sodium scandium iron fluoride Na₂ScFeF₇ in Imma, #74 by r2SCAN => magnetic moment 0.0 μB per atom